Calculated properties

compound & space group & system & method & remark & result \\
\hline
C$_{3}$Cl$_{4}$Se$_{2}$ & P2$_{1}$/m & neutral Se vacancy, supercell size: 36 atoms, reference: pure elements & MACE-MPA-0+D3(BJ) (machine-learned potential) & - & energy of formation 1.1 eV \\
AgSn5 & Fmmm & neutral Ag-on-Sn antisite (site 2 of 3), 24-atom cell & HSE06 & - & density of states within about 0.4 eV of the Fermi energy 0.399 states/eV per atom \\
Rh$_{3}$Ru$_{4}$ & P6$_{3}$/m & - & r2SCAN+SOC & - & density of states within about 0.4 eV of the Fermi energy 1.014 states/eV per atom \\
CoAl6Ge2 & P-62m & (10-10) surface, 23.0 Å film & HSE06 & doubtful: it includes the strain energy of another functional's geometry & E$_{surf}$ 0.8 J/m² \\